Computed values

interstitial O near the interface of amorphous ZrO2 on amorphous SiO2, 0.4 Å into the amorphous ZrO2 from interface 1, bonded to 1 O + 1 Zr at charge +2, bonded to 1 Si + 1 Zr at charge -2 by HSE06 (remark: one site in one model; shallow levels aren't counted; includes a wider rearrangement of the stack) → stable charge state q at E_F = E_V (amorphous ZrO2) 2 e, charge state of lowest formation energy at the conduction band minimum of amorphous ZrO2 -2 e
missing O atom with F added, near the boundary of amorphous ZrO2 on amorphous Al2O3, at a depth of 0.1 Å in amorphous Al2O3 from interface 1 by r2SCAN (remark: one site in one model; shallow levels aren't counted) → stable charge state q at E_F = E_V (amorphous ZrO2) 1 e, charge state of lowest formation energy at the conduction band minimum of amorphous ZrO2 0.00 e